First-principles data

r²SCAN+rVV10 predicts that the band of the Si-O stretch of OH bonded to Si (mixed with the bend of OH bonded to Hf and Si; motion of the slab's own bonds; 2 modes per cell) at the reacting site after the step Hf-O-H* + Zr(NMe2)4 → Hf-O-Zr(NMe2)3* + HNMe2 (earlier: HfCl4 binds at O-H and loses Cl as HCl, then H2O replaces the grafted group's Cl with OH, releasing HCl (three times)) on α-cristobalite SiO$_2$(101) surface with 4.9 single silanol groups per nm² (slab model with a cell area of 1.6 nm²) (remark: the product may have lower forms) has a mean length of the stretching bonds of 1.602 Å, a Cartesian force constant between the bond's two atoms (along the bond) of 29.4 eV/Å² and a share of the named motion in the band of 45 %.
DFT (PBEsol) predicts that the band of the symmetric Ge-H stretch of GeH2 bonded to Ge and Si (one mode per cell) at the reacting site after the step Ge2H6(g) → Ge2H5* + H* (at the two atoms of one dimer (bare Si and bare Si)) on (001) face of silicon (2×1 structure, rest of the surface covered with H) (slab model with a cell area of 2.4 nm²) (remark: the product may have lower forms) has a mean length of the stretching bonds of 1.543 Å.
rev-vdW-DF2 predicts that the band of the antisymmetric Hf-Cl stretch of Cl bonded to Hf (one mode per cell) at the reacting site after the step HfCl4 → HfCl3* + Cl* on adsorbate-free InAs(110) (slab model with a cell area of 1.6 nm²) (remark: the product may have lower forms) has a mean length of the stretching bonds of 2.340 Å.
r²SCAN+rVV10 gives the band of the antisymmetric Mo-F stretch of F bonded to two Co and Mo (mixed with the symmetric Co-F stretch of F bonded to two Co and Mo; one mode per cell) at the reacting site after the step MoF6 → MoF5* + F* on pristine Co(0001) (slab model with a cell area of 0.8 nm²) (remark: the product may have lower forms) a mean length of the stretching bonds of 2.140 Å, a Cartesian force constant between the bond's two atoms (along the bond) of 4.0 eV/Å² and a share of the named motion in the band of 52 %.
DFT (PBEsol) predicts that the band of the antisymmetric Ru-C stretch of CH bonded to two C and Ru (mixed with the skeletal bend at CH bonded to two C and Ru; the higher in wavenumber of 2 such; 3 modes per cell) at the reacting site after the step Ru(EtCp)2 → C14H17Ru* + H* (Ru(EtCp)2 dissociates at a C-H bond of an ethyl's CH3) on pristine Ir(111) (slab model with a cell area of 1.0 nm²) (remark: the product may have lower forms) has a mean length of the stretching bonds of 2.166 Å.
rev-vdW-DF2 predicts that the band of the S-H stretch of weakly hydrogen-bonded SH2 bonded to Zn (the higher in wavenumber of 2 such; one mode per cell) at the reacting site before the step S-H* + MoO2Cl2 → S-MoO2Cl* + HCl on ZnS(110) (B3 structure) with a partially dissociated H$_2$S layer (1:1 with surface Zn, one-third present as SH + H) (slab model with a cell area of 1.2 nm²) has a mean length of the stretching bonds of 1.380 Å.
rev-vdW-DF2 predicts that the band of the Mo-Cl stretch of Cl bonded to Mo (one mode per cell) at the reacting site after the step MoO2Cl2 → MoO2Cl* + Cl* on adsorbate-free GaAs(110) (slab model with a cell area of 1.4 nm²) (remark: the product may have lower forms) has a mean length of the stretching bonds of 2.246 Å.
DFT (PBEsol) predicts that the band of the antisymmetric N-C stretch of CH3 bonded to N (mixed with the rock of CH3 bonded to N; one mode per cell) at the reacting site after the step SiMe3(NMe2) → SiMe3* + NMe2* on pristine Cu(110) (slab model with a cell area of 1.1 nm²) (remark: the product may have lower forms) has a mean length of the stretching bonds of 1.457 Å.
DFT (PBEsol) predicts that the band of the antisymmetric Ru-C stretch of C bonded to O and Ru (mixed with the skeletal bend at C bonded to three C and Ru; the higher in wavenumber of 2 such; one mode per cell) at the reacting site after the step Ru(dmbd)(CO)3 → Ru(dmbd)(CO)2* + CO (dmbd = 2,3-dimethylbutadiene) on hydroxylated α-Al$_2$O$_3$(0001) slab bearing 15.3 bridging OH per square nanometer of surface (slab model with a cell area of 1.4 nm²) (remark: the product may have lower forms) has a mean length of the stretching bonds of 1.869 Å.
r²SCAN+rVV10 predicts that the band of the antisymmetric C-H stretch of CH3 bonded to Ru and Si (2 modes per cell) at the reacting site before the step SiMe3* → SiMe2* + Me* (earlier: SiMe3(NMe2) dissociates at its bond to NMe2) on pristine Ru(0001) (slab model with a cell area of 1.0 nm²) has a mean length of the stretching bonds of 1.094 Å and a Cartesian force constant between the bond's two atoms (along the bond) of 30.2 eV/Å².
rev-vdW-DF2 predicts that the band of the O-H stretch of weakly hydrogen-bonded OH bonded to Ga and W (one mode per cell) at the reacting site before the step O-WF5* + H2O → O-WF4(OH)* + HF (earlier: WF6 binds at O-H and loses F as HF) on amorphous InGaZnO$_4$ surface carrying 6.9 × 10¹⁴ OH/cm² (slab model with a cell area of 1.2 nm²) (remark: one small patch, and a learned potential made the glass) has a mean length of the stretching bonds of 0.982 Å.
DFT (PBEsol) predicts that the band of the Zr-F stretch of F bonded to two Zr (mixed with the antisymmetric Zr-F stretch of F bonded to three Zr; the lower in wavenumber of 2 such; 3 modes per cell) on fluorinated monoclinic ZrO2(-111), with 18.0 F per nm² (1.3 nm² cell) has a mean length of the stretching bonds of 2.073 Å.
DFT (PBEsol) predicts that the band of the N-H stretch of NH bonded to C and two W (one mode per cell) at the reacting site after the step aniline → NHPh* + H* (aniline dissociates at a bond to H) on pristine W(110) (slab model with a cell area of 1.1 nm²) (remark: the product may have lower forms) has a mean length of the stretching bonds of 1.027 Å.
r²SCAN+rVV10 predicts that the band of the O-H stretch of hydrogen-bonded OH bonded to two Hf (3 modes per cell) at the reacting site before the step N-H* + HfCl4 → N-HfCl3* + HCl on aminated monoclinic HfO2(001), with 3.8 bridging NH2 and 3.8 bridging OH per nm² (1.1 nm² cell) has a mean length of the stretching bonds of 0.997 Å, a Cartesian force constant between the bond's two atoms (along the bond) of 33.4 eV/Å² and a hydrogen-bond length from H to O of 1.71 Å.
rev-vdW-DF2 predicts that the band of the Si-O stretch of O bonded to Si and two Y (one mode per cell) at the reacting site after the step O-H* + SiMe3(NMe2) → O-SiMe3* + HNMe2 on hydroxylated bixbyite Y2O3(111), with 3.1 bridging OH per nm² (1.9 nm² cell) (remark: the product may have lower forms) has a mean length of the stretching bonds of 1.644 Å.
r²SCAN+rVV10 predicts that the band of the C-C stretch of CH3 bonded to C (mixed with the rock of CH3 bonded to C; skeletal bend at C bonded to three C and N; the highest in wavenumber of 3 such; 4 modes per cell) at the reacting site after the step N-H* + Mo(NtBu)2(NMe2)2 → N-Mo(NtBu)2(NMe2)* + HNMe2 on NH$_2$/NH-terminated β-Si$_3$N$_4$(0001) (6.0 NH$_2$ nm⁻², 6.0 NH nm⁻²) (slab model with a cell area of 1.5 nm²) (remark: the product may have lower forms) has a mean length of the stretching bonds of 1.533 Å, a Cartesian force constant between the bond's two atoms (along the bond) of 15.9 eV/Å² and a share of the named motion in the band of 52 %.
rev-vdW-DF2 predicts that the band of the Al-N stretch of NH2 bonded to Al (one mode per cell) at the reacting site after the step N-H* + SiMe3(NMe2) → N-SiMe3* + HNMe2 on AlN(10-10), with one NH2 on each top Al and one H on each top N (0.9 nm² cell) (remark: the product may have lower forms) has a mean length of the stretching bonds of 1.843 Å.
r²SCAN+rVV10 gives the band of the symmetric C-H stretch of CH3 bonded to three Mo (one mode per cell) at the reacting site after the step OMe* → O* + CH3* (earlier: OMe is adsorbed alone) on pristine Mo(110) (slab model with a cell area of 1.1 nm²) (remark: the product may have lower forms) a mean length of the stretching bonds of 1.126 Å and a Cartesian force constant between the bond's two atoms (along the bond) of 22.6 eV/Å².
rev-vdW-DF2 gives the band of the C-O stretch of CO bonded to Mo (the lower in wavenumber of 2 such; 4 modes per cell) at the reacting site after the step Mo(CO)6 → Mo(CO)5* + CO* on pristine Al(111) (slab model with a cell area of 1.1 nm²) (remark: the product may have lower forms) a mean length of the stretching bonds of 1.160 Å.
r²SCAN+rVV10 predicts that the band of the symmetric C-H stretch of CH3 bonded to N (6 modes per cell) at the reacting site after the step Si-H* + Hf(NMe2)4 → Si-Hf(NMe2)3* + HNMe2 on 4H-SiC(0001):H (1 H per top Si) (slab model with a cell area of 1.0 nm²) (remark: the product may have lower forms) has a mean length of the stretching bonds of 1.101 Å and a Cartesian force constant between the bond's two atoms (along the bond) of 27.6 eV/Å².